At the SevenNet-l3i5 (machine-learned potential) level, Cu4AlGa3O8 (C2/m, No. 12) shows a volume of 11.1 Å³ per atom.
At the mBEEF level, MgPb4S4Se (Imm2, No. 44) (remark: doubtful: it includes the strain energy of another functional's geometry) shows a formation energy of -0.70 eV per atom.
According to PET-OMat-S (machine-learned potential), a neutral Zr-on-Sr antisite in Sr2Ag2ZrS5 (C2/m, No. 12) (relative to the pure elements, supercell of 30 atoms) has a formation energy of 2.25 eV.
According to r2SCAN, the (10-10) surface of ThNiAl (P-62m) (18.0 Å film) has a surface energy of 1.59 J/m².
According to PET-OMat-S (machine-learned potential), Ba2As5P (Cm, No. 8) has a bulk modulus of 35 GPa.
At the HISS level, the (010) face of Nb8Fe (Fmmm, No. 69) (14.5 Å thick) shows a calculated band gap of 0.00 eV.
At the HISS level, the (010) face of TiCoNi2Al2 (Cmmm, No. 65) (18.6 Å thick) shows a work function of 5.06 eV.
At the rVV10 level, CrMnO2F2 (Cmmm) shows a magnetic moment of 1.17 μB per atom.
According to r2SCAN+rVV10, Cu incorporated on the Ni sublattice (site 1 of 3) in Ni5AuAgIn5 (Cm, No. 8) (on 1 of 15 sublattice sites) has a substitution energy of 0.22 eV.
According to r2SCAN, Hf substituting for Ca in CaPtPdIn (F-43m) (1 in 8) (remark: doubtful) has a substitution energy of -0.95 eV.
At the MACE-MPA-0+D3(BJ) (machine-learned potential) level, the neutral Ga vacancy (site 3 of 3) in Ga5AlN5As (P3, No. 143) (relative to the pure elements, supercell of 36 atoms) shows a formation energy of 3.94 eV.
According to optB86b-vdW, SrPd4Si4 (I4/m) (remark: doubtful: it includes the strain energy of another functional's geometry) has a formation energy of -0.62 eV per atom.
According to r2SCAN, Nb substituting for Zr in Zr4CoAg (P4/mcc) (1 in 16) (remark: doubtful: the cells may differ in a second way, such as a distortion that only some of them made, so their differences needn't come from the stated change) has a lattice constant c of 5.407 Å, a mean distance from the doped site to its 2 nearest neighbours of 2.709 Å and a change in volume per atom of -1.032 %.
At the r2SCAN+SOC level, the (11-20) face of RhPt3 (R-3m, No. 166) (12.4 Å thick) shows a calculated band gap of 0.00 eV.
According to LDA, a neutral C interstitial in Y6AlSb2 (P-62m, No. 189) (27 atoms per supercell) has a density of states within about 0.4 eV of the Fermi level of 1.213 states/eV per atom.
According to HISS, the (101) face of C3A (I4/mmm, No. 139) (3.6 Å thick) has a calculated band gap of 5.34 eV.